Formula; Symmetry; Case; Theory; Remark; Result
gaseous BCl2(NSi2H6); -; name: dichloro(disilylamino)borane; G0W0@ωB97X-D3(BJ)//ωB97X-D3(BJ); not checked against measurements; "IE of occupied level 15, numbered from the top with degenerate levels merged 25.4 eV; IE of occupied level 16, numbered from the top with degenerate levels merged 25.8 eV; IE of occupied level 17, numbered from the top with degenerate levels merged 27.4 eV"
Mo(110) surface with a 1/2 ML (2×1) oxygen overlayer in threefold sites; -; "C atom (in C6H14N; bonded to H, N and 2 C; C-N 1.49 Å, C-C 1.53 to 1.54 Å) of the adsorbed product of the step SiH3(NiPr2) → SiH3* + NiPr2*, surface coverage 0.89 nm⁻²"; RPBE ΔSCF on r2SCAN+rVV10 geometries; "not checked against measurements; the product may have lower forms"; core-level C 1s binding-energy shift (relative to C bonded to H, N and 2 C in gaseous SiH3(NiPr2), after adding the adsorbate-free surface's work function) -1.18 eV
amorphous InGaO_x (In/Ga = 1/5); -; "Ga atom (with a share of the trapped electrons; neighbours O at 1.89, 1.91 and 1.94 Å; nearest metal Ga at 2.41 Å; 4.45 Å from the defect) at interstitial H (charge -1; as a hydroxyl; nearest metals Ga at 2.3 Å, Ga at 2.5 Å, Ga at 2.6 Å, Ga at 2.7 Å and Ga at 2.7 Å)"; LAK ΔSCF on r2SCAN geometries; "not checked against measurements; a learned potential made the glass; metals trap two of the electrons, and in HSE06 such forms are almost never as stable as charge +1; includes a lasting rearrangement of the glass; without the cell's charged background, about 0.2 eV higher per unit of positive charge"; Ga 2p chemical shift in binding energy, referenced to the average of all Ga sites in the defect-free film -0.68 eV
monoclinic ZrO2; -; Mn_{Zr} defect, charge +1, spin 2, about C1 symmetry, nucleus: O with 1 Mn at 1.87 Å and 2 Zr at 2.10 Å, 1.87 Å from the atom with the most spin; DD-PBE0 on HSE06 geometries; -; "¹⁷O A_iso -0.30 MHz; anisotropic ¹⁷O hyperfine coupling constant b (A∥ = a + 2b) 3.84 MHz; e²qQ/h for ¹⁷O -4.38 MHz; Voronoi spin population of the atom 0.005 electrons"
sphalerite (ZnS); -; Co_{i} defect, at the global minimum of its migration energy profile; HSE06; not checked against measurements; "relaxation volume in charge state +1 with the Fermi level at the valence band maximum 8.4 Å^3; relaxation volume in charge state +1 with the Fermi level at the conduction band minimum 18.5 Å^3"
amorphous In-Ga-Zn oxide (In:Ga:Zn = 1:1:2); -; "O atom (bonded to 2 Ga and 1 Zn; 3.06 Å from the defect) at an O vacancy (charge 0; the missing O was bonded to 2 In and 1 Ga; nearest metals Ga at 1.5 Å, In at 1.7 Å, In at 2.2 Å, Ga at 3.3 Å and Ga at 3.5 Å)"; r²SCAN; "not checked against measurements; a learned potential made the glass; with the core hole its sign may differ"; "O 1s XPS binding energy shift (initial-state approximation) referenced to the mean of all O sites in the defect-free film -0.46 eV; ΔEB(O 1s, initial state) with respect to the same site in the defect-free cell -0.35 eV"
bimolecular gas-phase abstraction step Br + Al(CH3)2Cl → Al(CH2)(CH3)Cl + HBr; -; -; transition-state theory with Eckart tunneling on PW6B95-D3(BJ)//ωB97X-D3(BJ); the pair may be trapped as a complex; "log₁₀ of the second-order rate constant (cm³ molecule⁻¹ s⁻¹) in the infinite-pressure limit at 100 °C -16.4; log₁₀ of the second-order rate constant (cm³ molecule⁻¹ s⁻¹) in the infinite-pressure limit at 200 °C -15.3; log₁₀ of the second-order rate constant (cm³ molecule⁻¹ s⁻¹) in the infinite-pressure limit at 300 °C -14.6; log₁₀ of the second-order rate constant (cm³ molecule⁻¹ s⁻¹) in the infinite-pressure limit at 400 °C -14.0"
cubic Dy₂O₃; -; substitutional Pt on the Dy site, Wyckoff 24d, CN = 6 (O), d_avg = 2.28 Å; G0W0@r2SCAN + r2SCAN relaxation energies; "spin-orbit coupling matters here, and is left out; less sure for a partly filled d or f shell; the host's gap may be too narrow; a doubtful quasiparticle; not converged with the cell's size; not checked against measurements"; E(-/3-) - E_VBM 3.91 eV
α-Al2O3; R-3c, No. 167; Hf_{Al}-O_{i} complex, charge +2, spin 1/2, about C1 symmetry, nucleus: O with 1 O at 1.35 Å and 3 Al at 1.90 to 2.14 Å, 1.35 Å from the atom with the most spin; PBEsol on HSE06 geometries; -; "¹⁷O A_iso -6.45 MHz; anisotropic ¹⁷O hyperfine coupling constant b (A∥ = a + 2b) -26.1 MHz; e²qQ/h for ¹⁷O -15.2 MHz; Voronoi spin population of the atom 0.135 electrons"
uncoated MgO(100) substrate; -; ordered monolayer of the alcohol C12H26O (R-OH → RO* + H*, R = dodecyl, H* on a surface anion), grafting density 4.55 molecules/nm², 2 per simulation cell; optB88-vdW on rev-vdW-DF2 geometries; "not checked against measurements; protons moved, so the layer isn't quite the equation's product"; reaction energy per molecule relative to the uncoated surface and gas-phase molecules (negative = favorable) -2.19 eV
monoclinic HfO2; P2_1/c, No. 14; Mg_{Hf}-N_{O} complex, charge 0, spin 1/2, on the O site with 3 Hf at a mean 2.08 Å, about C1 symmetry, nucleus: Hf with 7 O at 2.05 to 2.25 Å, 3.02 Å from the atom with the most spin; HSE06; the isotropic part lacks core polarization; "hafnium-177 hyperfine interaction tensor eigenvalue closest to zero 19.5 MHz; hafnium-177 hyperfine interaction tensor eigenvalue with the middle absolute value 19.6 MHz; ¹⁷⁷Hf A-tensor eigenvalue of largest magnitude 26.3 MHz"
gaseous SnH(OH)2; -; name: hydridodihydroxotin; binary-encounter-Bethe (BEB) theory on G0W0 levels//ωB97X-D3(BJ); not checked against measurements; position of the maximum in the electron ionisation cross-section 76 eV
BN; F-43m; N on B's site, net spin 0 μB at charge 0 and 1 μB at charge -1; r²SCAN; "a lower electronic state was found; from an extrapolated curve; such values missed their lab check"; "lattice relaxation energy in charge state -1, starting from the relaxed structure of charge state 0 2.15 eV; dimensionless Huang–Rhys coupling constant S for the defect relaxing in charge state -1 from its charge 0 geometry 27"
wurtzite GaN; -; In_{Ga}-Mn_{Ga} complex, charge 0, spin 2, about Cs symmetry, nucleus: Mn with 4 N at 1.92 to 2.03 Å, part of the defect and with the most spin; r2SCAN on HSE06 geometries; -; Voronoi spin population of the atom 3.697 electrons
amorphous indium gallium zinc oxide with an atomic ratio of In:Ga:Zn = 1:2:1; -; Zn atom (bonded to 4 O at 1.94 to 2.09 Å), undefected host, quenched structure no. 5; HSE06 on r2SCAN geometries; "such values missed their lab check; a learned potential made the glass"; C_Q(⁶⁷Zn) -19.3 MHz
solution-phase (aqueous) cleavage of Si-O in SiH3-OH by the OH⁻ ion; -; associative attack at 1 molar etchant, with 3 more water molecules included explicitly; B3LYP-D4/C-PCM; this method missed its lab check; increase in Gibbs energy at 25 °C across the pair of points setting the barrier in ωB97M-V 59.5 kJ/mol
amorphous GaZnO_x (Ga/Zn = 1/2); -; O atom (bonded to 1 Ga and 2 Zn at 1.87 to 1.92 Å), undefected host, quenched structure no. 5; r²SCAN; "such values missed their lab check; a learned potential made the glass"; "electric quadrupole coupling constant C_Q of the O-17 nucleus 4.67 MHz; EFG asymmetry parameter η 0.32"
the reaction ZrF2* + H* → ZrF* + HF* on Al-terminated D023-ZrAl3(110); -; -; rev-vdW-DF2; "this method missed its lab check; the saddle is only one stage's, and another may be higher; DFT didn't follow the whole path"; activation barrier with respect to the separately adsorbed reactants 2.31 eV
initially bare W(110), then modified (added Cl: 10.6 per nm²); -; recoil ejection of WCl from the surface, kick along the outward normal to the group WCl as a whole, which has 10 W-W bonds to the surface and whose W lies 2.38 Å below the highest atom, 0.85 nm² cell at 0 K, one trajectory after a recoil of 10.86 eV; r2SCAN molecular dynamics; -; largest displacement of any substrate atom when the WCl fragment breaks free of the surface 0.82 angstrom
ferroelectric LiNbO3; -; K_{Nb} defect; HSE06; -; "dNN(K–O) at q = -2 2.35 angstrom; magnitude of the K displacement from its lattice site for defect charge -2 0.41 angstrom; dNN(K–O) at q = -4 2.31 angstrom; magnitude of the K displacement from its lattice site for defect charge -4 0.14 angstrom"
gaseous Mo(O)MeCl; -; name: chloro(methyl)oxomolybdenum; binary-encounter-Bethe (BEB) theory on G0W0 levels//ωB97X-D3(BJ); not checked against measurements; "Maxwellian-averaged ionization rate coefficient at an electron temperature of 2 eV 3.2e-16 m³/s; Maxwellian-averaged ionization rate coefficient at an electron temperature of 3 eV 2.7e-15 m³/s; Maxwellian-averaged ionization rate coefficient at an electron temperature of 5 eV 1.8e-14 m³/s; Maxwellian-averaged ionization rate coefficient at an electron temperature of 10 eV 9.3e-14 m³/s"
O-substituted BP (F-43m, P-site dopant fraction 3.12%, dopant concentration 1.3×10²¹ cm⁻³); -; periodically repeated neutral impurity with 3m point symmetry, at the pure host's r2SCAN lattice constants, SOC not included; LAK on r2SCAN geometries; not checked against measurements; "theoretical majority-spin in-gap impurity band centroid above the valence band edge 0.76 eV; theoretical in-gap impurity band minimum above the VBM (majority spin) 0.62 eV; theoretical majority-spin in-gap impurity band maximum above the valence band edge 0.84 eV; fractional occupancy f of the majority-spin impurity band within the gap 100 %; O character of the majority-spin in-gap impurity band 6 %; proportion of the impurity-induced majority-spin gap states on the oxygen atom's nearest neighbours 44 %"
amorphous indium gallium zinc oxide with an atomic ratio of In:Ga:Zn = 3:1:1; -; O atom (neighbours In at 2.09 Å (which has 6 O), In at 2.12 Å (6 O), In at 2.15 Å (6 O)), quenched, defect-free, sample ID 5, 1 eV broadening applied, energy calibrant: measured ZnO peak; LAK with a full core hole on r2SCAN geometries; "such values missed their lab check; a learned potential made the glass"; "O K-edge absorption threshold (taken at a cross-section of 0.25 Mb) 531.31 eV; spectral centroid Ec of the oxygen K-edge absorption in the range 528 to 548 eV 538.23 eV; 1st peak energy in O K-XANES (of 2 peaks) 532.9 eV; absorption peak position E_peak at the O K edge (peak 2 of 2) 538.7 eV"
4H-SiC; -; C_{Si}-Si_{C} complex, 4H polytype, charge +1, spin 1/2, on the hexagonal site of C and the quasi-cubic site of Si, about Cs symmetry, nucleus: C with 4 Si at 1.85 to 1.90 Å, 3.2 Å from the atom with the most spin, mean of 2 alike; HSE06; -; "A(¹³C) principal value (smallest in magnitude) 1.37 MHz; ¹³C hyperfine principal value A2 (intermediate in magnitude) 1.78 MHz; principal ¹³C hyperfine coupling constant of largest magnitude 10.6 MHz; core-polarization correction to the ¹³C Fermi-contact hyperfine coupling -3.09 MHz"